Simulation summary

Within DFT-PBEsol, orthorhombic ordered Rb₀.₅Li₀.₅TaO₃ (Pmm2, No. 25) (remark: doubtful) is found to have a hole mass (harmonic mean over directions) of 1.717 m_e.
Within DFT-PBEsol, Au3TaSe2Te2 (Cmm2) is found to have a hole mass (harmonic mean over directions) of 0.299 m_e, a shear modulus (Hill average) of 17.71 GPa, a Young's modulus (Hill average) of 45.13 GPa, a Poisson's ratio (Hill average) of 0.274 and a longitudinal speed of sound in a polycrystal of 2.564 km/s.